Calculated properties

The (110) surface of Y3Cu2Al in P4/mmm (9.7 Å film) was studied in LDA, where its electronic density of states near the Fermi level (within about 0.2 eV) equals 0.946 states/eV per atom.
Cs2FeH4 in I4/mmm was studied in PBEsol+SOC, where its net magnetic moment μ equals 0.29 μB/atom.